{"formula": "ZrNbPt4", "sg": "C2/m, no. 12", "xc": "DFT (r2SCAN)", "zz component of the Zr electric-field-gradient tensor in its principal axis system [×10²¹ V/m²]": -1.46, "(Vxx − Vyy)/Vzz at the Zr site": 0.44, "Zr quadrupolar coupling constant CQ (absolute value) [MHz]": 6.23, "highest pure quadrupole resonance frequency of zirconium [MHz]": 1.80, "zz component of the Nb electric-field-gradient tensor in its principal axis system [×10²¹ V/m²]": 1.50, "(Vxx − Vyy)/Vzz at the Nb site": 0.54}
{"formula": "CaAg3Sn3", "sg": "R-3, no. 148", "xc": "DFT (r2SCAN)", "zz component of the Ca electric-field-gradient tensor in its principal axis system [×10²¹ V/m²]": -1.63, "(Vxx − Vyy)/Vzz at the Ca site": 0.00, "Ca quadrupolar coupling constant CQ (absolute value) [MHz]": 1.61, "highest pure quadrupole resonance frequency of calcium [MHz]": 0.345, "zz component of the Ag electric-field-gradient tensor in its principal axis system [×10²¹ V/m²]": 5.14, "(Vxx − Vyy)/Vzz at the Ag site": 0.13}
{"formula": "CaV2O(PO4)2", "sg": "Pnma, no. 62", "xc": "r2SCAN+U", "zz component of the Ca electric-field-gradient tensor in its principal axis system [×10²¹ V/m²]": 1.66, "(Vxx − Vyy)/Vzz at the Ca site": 0.18, "Ca quadrupolar coupling constant CQ (absolute value) [MHz]": 1.64, "highest pure quadrupole resonance frequency of calcium [MHz]": 0.351}
{"formula": "La2Co2Ni", "sg": "C2/m, no. 12", "xc": "DFT (r2SCAN)", "zz component of the Co electric-field-gradient tensor in its principal axis system [×10²¹ V/m²]": -2.93, "(Vxx − Vyy)/Vzz at the Co site": 0.88, "Co quadrupolar coupling constant CQ (absolute value) [MHz]": 29.8, "highest pure quadrupole resonance frequency of cobalt [MHz]": 5.86}
{"formula": "Cs3Rb(SeO3)2", "sg": "P-3m1", "xc": "r2SCAN+rVV10", "zz component of the Rb electric-field-gradient tensor in its principal axis system [×10²¹ V/m²]": -1.16, "(Vxx − Vyy)/Vzz at the Rb site": 0.00, "Rb quadrupolar coupling constant CQ (absolute value) [MHz]": 3.76, "highest pure quadrupole resonance frequency of rubidium [MHz]": 1.88, "zz component of the Se electric-field-gradient tensor in its principal axis system [×10²¹ V/m²]": -32.2, "(Vxx − Vyy)/Vzz at the Se site": 0.00}
{"formula": "Rb2LiGeBr5", "sg": "Cmc2_1, no. 36", "xc": "r2SCAN+rVV10", "zz component of the Li electric-field-gradient tensor in its principal axis system [×10²¹ V/m²]": 0.111, "(Vxx − Vyy)/Vzz at the Li site": 0.25, "Li quadrupolar coupling constant CQ (absolute value) [MHz]": 0.107, "highest pure quadrupole resonance frequency of lithium [MHz]": 0.054, "zz component of the Ge electric-field-gradient tensor in its principal axis system [×10²¹ V/m²]": -5.49, "(Vxx − Vyy)/Vzz at the Ge site": 0.24}
{"formula": "Sc4Rh3Ge", "sg": "Pmmm, no. 47", "xc": "DFT (r2SCAN)", "zz component of the Ge electric-field-gradient tensor in its principal axis system [×10²¹ V/m²]": -2.43, "(Vxx − Vyy)/Vzz at the Ge site": 0.20, "Ge quadrupolar coupling constant CQ (absolute value) [MHz]": 11.5, "highest pure quadrupole resonance frequency of germanium [MHz]": 1.91}
{"formula": "Ba3P2S8", "sg": "R-3m", "xc": "r2SCAN+rVV10", "zz component of the P electric-field-gradient tensor in its principal axis system [×10²¹ V/m²]": -0.43, "(Vxx − Vyy)/Vzz at the P site": 0.00}
{"formula": "BaAg2BS4", "sg": "I-42m, no. 121", "xc": "DFT (r2SCAN)", "zz component of the B electric-field-gradient tensor in its principal axis system [×10²¹ V/m²]": 0.19, "(Vxx − Vyy)/Vzz at the B site": 0.00, "B quadrupolar coupling constant CQ (absolute value) [MHz]": 0.184, "highest pure quadrupole resonance frequency of boron [MHz]": 0.092, "zz component of the S electric-field-gradient tensor in its principal axis system [×10²¹ V/m²]": -11.8, "(Vxx − Vyy)/Vzz at the S site": 0.13}
{"formula": "V12Ga3P", "sg": "Pmmm, no. 47", "xc": "DFT (r2SCAN)", "zz component of the P electric-field-gradient tensor in its principal axis system [×10²¹ V/m²]": -1.23, "(Vxx − Vyy)/Vzz at the P site": 0.37}
{"formula": "LaMgAuP2", "sg": "P3m1, no. 156", "xc": "DFT (r2SCAN)", "zz component of the La electric-field-gradient tensor in its principal axis system [×10²¹ V/m²]": 1.40, "(Vxx − Vyy)/Vzz at the La site": 0.00, "La quadrupolar coupling constant CQ (absolute value) [MHz]": 6.96, "highest pure quadrupole resonance frequency of lanthanum [MHz]": 1.49, "zz component of the Mg electric-field-gradient tensor in its principal axis system [×10²¹ V/m²]": -0.41, "(Vxx − Vyy)/Vzz at the Mg site": 0.00}
{"formula": "Sc4Rh2ZnGa", "sg": "R-3m, no. 166", "xc": "DFT (r2SCAN)", "zz component of the Rh electric-field-gradient tensor in its principal axis system [×10²¹ V/m²]": -0.18, "(Vxx − Vyy)/Vzz at the Rh site": 0.00, "zz component of the Zn electric-field-gradient tensor in its principal axis system [×10²¹ V/m²]": -0.11, "(Vxx − Vyy)/Vzz at the Zn site": 0.00, "Zn quadrupolar coupling constant CQ (absolute value) [MHz]": 0.325, "highest pure quadrupole resonance frequency of zinc [MHz]": 0.097}
{"formula": "Ca2CrNbO6", "sg": "I4/m", "xc": "r2SCAN+U", "zz component of the Ca electric-field-gradient tensor in its principal axis system [×10²¹ V/m²]": -3.74, "(Vxx − Vyy)/Vzz at the Ca site": 0.00, "Ca quadrupolar coupling constant CQ (absolute value) [MHz]": 3.69, "highest pure quadrupole resonance frequency of calcium [MHz]": 0.791, "zz component of the Cr electric-field-gradient tensor in its principal axis system [×10²¹ V/m²]": -0.196, "(Vxx − Vyy)/Vzz at the Cr site": 0.00}
{"formula": "SrLa2Fe2O7", "sg": "I4/mmm", "xc": "r2SCAN+U", "zz component of the Sr electric-field-gradient tensor in its principal axis system [×10²¹ V/m²]": 2.55, "(Vxx − Vyy)/Vzz at the Sr site": 0.00, "Sr quadrupolar coupling constant CQ (absolute value) [MHz]": 18.8, "highest pure quadrupole resonance frequency of strontium [MHz]": 3.13, "zz component of the La electric-field-gradient tensor in its principal axis system [×10²¹ V/m²]": -16.2, "(Vxx − Vyy)/Vzz at the La site": 0.00}
{"formula": "YScPd4Al2", "sg": "P-6m2, no. 187", "xc": "DFT (r2SCAN)", "zz component of the Al electric-field-gradient tensor in its principal axis system [×10²¹ V/m²]": 3.33, "(Vxx − Vyy)/Vzz at the Al site": 0.00, "Al quadrupolar coupling constant CQ (absolute value) [MHz]": 11.8, "highest pure quadrupole resonance frequency of aluminum [MHz]": 3.55}
{"formula": "Zr3Rh2AuZn3", "sg": "P-62m, no. 189", "xc": "DFT (r2SCAN)", "zz component of the Zr electric-field-gradient tensor in its principal axis system [×10²¹ V/m²]": 3.67, "(Vxx − Vyy)/Vzz at the Zr site": 0.65, "Zr quadrupolar coupling constant CQ (absolute value) [MHz]": 15.6, "highest pure quadrupole resonance frequency of zirconium [MHz]": 4.38, "zz component of the Rh electric-field-gradient tensor in its principal axis system [×10²¹ V/m²]": 13.9, "(Vxx − Vyy)/Vzz at the Rh site": 0.00}